{"formula": "trigonal Cl₆GeRbV", "sg": "P312", "xc": "PBEsol", "lowest optical phonon frequency at Γ (imaginary shown as negative) [1/cm]": 32.89}
{"formula": "trigonal AuSiY", "sg": "P31m", "case": "Li_Au center, 1 in 9", "xc": "r2SCAN", "DOS within ~0.4 eV of EF [states/eV per atom]": 0.175}
{"formula": "Fe16IrAu", "sg": "C2/m", "xc": "PBEsol", "net magnetic moment μ [μB per atom]": 2.14}
{"formula": "monoclinic Se₃V₂", "sg": "P2₁/m", "xc": "PBEsol", "calculated E_gap [eV]": 0.00}